Computed values

Task: estimate the HSE06 hybrid DFT result for tetragonal potassium tin oxide (KSnO₃) (space group P4mm).
Answer: frequency of the lowest Γ-point optical mode (negative values denote imaginary frequencies) 98.68 cm-1